Task: estimate the r2SCAN result for nitrogen on the carbon site (NC) in β-SiC (substituted fraction x = 1/27).
Answer: substitution energy -0.46 eV

Q: What does PBEsol give for In substituting for Mo in NbMoN2 (P-3m1) (1 in 8)?
A: The substitution energy is 2.10 eV.

Q: What does LDA give for Sb substituting for Ge in GeSi3 (Amm2) (under +0.75% of biaxial strain in the (11-20) plane, 1 in 8) (remark: doubtful: it includes the strain energy of another functional's geometry)?
A: The substitution energy is 0.87 eV.

Task: estimate the PET-OMAD-S (machine-learned potential) result for N substituting for C in Ag2Mg2CO (R3m) (under -0.8% of biaxial strain in the (0001) plane (on the ordered crystal's own axes), 1 in 4).
Answer: substitution energy -2.84 eV